[B2GP-PLYP-D3(BJ)//ωB97X-D3(BJ)] the gas-phase dissociative electron attachment e⁻ + RhCp(CO)(NCMe) → RhCp(CO)⁻ + MeCN, NCMe: acetonitrile (remark: not checked against measurements): 0 K thermochemical threshold energy = -0.15 eV